DFT-r2SCAN run on Bi2Pd9Nb in P4/mmm finished: interband contribution to ε2 at 0.5 eV = 50, interband contribution to ε2 at 0.75 eV = 53, interband contribution to ε2 at 1 eV = 44, interband contribution to ε2 at 1.25 eV = 39, interband contribution to ε2 at 1.5 eV = 39, interband contribution to ε2 at 2 eV = 34
DFT-r2SCAN run on Ba4Ag3Sn in Pmm2 finished: interband contribution to ε2 at 0.5 eV = 45, interband contribution to ε2 at 0.75 eV = 27, interband contribution to ε2 at 1 eV = 21, interband contribution to ε2 at 1.25 eV = 19, interband contribution to ε2 at 1.5 eV = 19, interband contribution to ε2 at 2 eV = 9.7
DFT-r2SCAN run on Zn3AuIrRhZr3 in P-6 finished: interband contribution to ε2 at 3 eV = 14, interband contribution to ε2 at 5 eV = 10
DFT-r2SCAN run on RuHoB2 in Pnma finished: interband contribution to ε2 at 0.5 eV = 43, interband contribution to ε2 at 0.75 eV = 22, interband contribution to ε2 at 1 eV = 18, interband contribution to ε2 at 1.25 eV = 19, interband contribution to ε2 at 1.5 eV = 24, interband contribution to ε2 at 2 eV = 23
DFT-r2SCAN run on PdRhMg4Ge2 in P-6m2 finished: interband contribution to ε2 at 3 eV = 11, interband contribution to ε2 at 5 eV = 7.3
DFT-r2SCAN run on AuCaBaSi3 in Fmmm finished: interband contribution to ε2 at 0.5 eV = 9.1, interband contribution to ε2 at 0.75 eV = 15, interband contribution to ε2 at 1 eV = 23, interband contribution to ε2 at 1.25 eV = 10, interband contribution to ε2 at 1.5 eV = 11, interband contribution to ε2 at 2 eV = 16
DFT-r2SCAN run on hcp indium finished: interband contribution to ε2 at 3 eV = 2.8, interband contribution to ε2 at 5 eV = 0.81
DFT-r2SCAN run on LaPd2Zn in Pnma finished: interband contribution to ε2 at 3 eV = 14, interband contribution to ε2 at 5 eV = 6.3
DFT-r2SCAN run on Zn2Pt2LaSr in P-3m1 finished: interband contribution to ε2 at 0.5 eV = 46, interband contribution to ε2 at 0.75 eV = 25, interband contribution to ε2 at 1 eV = 28, interband contribution to ε2 at 1.25 eV = 24, interband contribution to ε2 at 1.5 eV = 24, interband contribution to ε2 at 2 eV = 12
DFT-r2SCAN run on ordered TiPdAuIn0.5Al0.5 in P-4m2 finished: interband contribution to ε2 at 0.5 eV = 42, interband contribution to ε2 at 0.75 eV = 39, interband contribution to ε2 at 1 eV = 35, interband contribution to ε2 at 1.25 eV = 24, interband contribution to ε2 at 1.5 eV = 17, interband contribution to ε2 at 2 eV = 12
DFT-r2SCAN run on MgZrAg2 in P4/mmm finished: interband contribution to ε2 at 3 eV = 9.3, interband contribution to ε2 at 5 eV = 5.6
DFT-r2SCAN run on Hf4C2BiAs in P-6m2 finished: interband contribution to ε2 at 0.5 eV = 50, interband contribution to ε2 at 0.75 eV = 37, interband contribution to ε2 at 1 eV = 42, interband contribution to ε2 at 1.25 eV = 32, interband contribution to ε2 at 1.5 eV = 23, interband contribution to ε2 at 2 eV = 17